formula  symmetry  case  functional  result
(0001)-oriented InSnTe surface  R-3m, #166  -  the study of adsorption in HSE06+D4 (starting from r2SCAN+rVV10's structures)  adsorption energy of oxygen from HSE06 with the D4 dispersion correction 2.14 eV; adsorption energy of sulfur from HSE06 with the D4 dispersion correction 0.99 eV; HSE06+D4 adsorption energy difference (O minus S) 1.147 eV
orthorhombic Cu2GeSe3  Imm2  (010) surface  the study of adsorption in HSE06+D4 (starting from r2SCAN's structures)  adsorption energy of oxygen from HSE06 with the D4 dispersion correction 2.40 eV